r²SCAN+U run on Mn3Fe2SiO8 (P3m1) finished: density = 4.52 g/cm³
r2SCAN run on TaTi₂Si₆ (Cmcm, No. 63) finished: density = 5.72 g/cm³, cohesive energy = 5.49 eV/atom, states at Fermi level = 0.341 per eV per atom
PBE run on K2OsO4 (I4/mmm) finished: density = 5.33 g/cm³, energy above competing phases = 45 meV/atom, cohesive energy = 4.59 eV/atom, states at Fermi level = 0.34 per eV per atom
r²SCAN+U run on Mn2GeO4 (Imma) finished: density = 5.11 g/cm³, energy above competing phases = -20 meV/atom [lab value: density 5.13 g/cm³ (β, modified spinel, single crystal, X-ray density)]
r2SCAN run on OsB₅ (P6/mmm, No. 191) finished: density = 9.29 g/cm³, energy above competing phases = 1377 meV/atom, cohesive energy = 5.25 eV/atom, states at Fermi level = 0.38 per eV per atom
r²SCAN+rVV10 run on Ta3As2O10F (C2) finished: density = 6.52 g/cm³, energy above competing phases = 55 meV/atom, cohesive energy = 6.33 eV/atom
r²SCAN+rVV10 run on PdSeCl (C2/m) finished: density = 5.49 g/cm³, energy above competing phases = 26 meV/atom, cohesive energy = 3.35 eV/atom
r2SCAN run on BaCuBS3 (C2/m) finished: density = 3.72 g/cm³, energy above competing phases = 37 meV/atom, cohesive energy = 4.62 eV/atom